Computed values

When WSi2 (Cccm) is calculated with Boltzmann transport in two models of scattering (r2SCAN's bands fitted to HSE06's, with spin-orbit coupling), the two-signed thermopower at 600 K is 66 μV/K.